Calculated properties

free-standing (101) slab of tetragonal (P42/nmc) HfO2 with 5 cation layers, indexed on a 3.6 × 3.6 × 5.2 Å cell, with 6 H2O taken up on each face per 45 Å² cell; LDA on r2SCAN+rVV10 geometries (remark: the same calculation in r2SCAN+rVV10 missed its lab check; the bare film is only metastable); ΔE_ads per H2O vs. the bare slab (exothermic if negative): -1.372 eV
a free-standing (100) film of 6 cation layers cut from polar orthorhombic (Pca21) Hf0.5Zr0.5O2, polar axis c, Hf and Zr in alternate planes, with 2 × (O added as a peroxide) on each face per 26 Å² cell; LDA on r2SCAN+rVV10 geometries (remark: not checked against measurements; the bare film is only metastable); adsorption energy per O atom as peroxide, relative to the bare film and O2 (negative if favorable): -0.069 eV
freestanding ZrO2 membrane with (011) faces and 8 cation layers, derived from the polar oIII polymorph (Pca2_1), polar axis c, with 1 × (3 O replaced by 2 N) on each face per 38 Å² cell; r2SCAN+rVV10 (remark: not checked against measurements; includes the effect of the field from its faces' net charge; the bare film is only metastable); reaction energy per 3 O replaced by 2 N in the bare film, consuming NH3 and releasing H2O (negative if favorable): 4.214 eV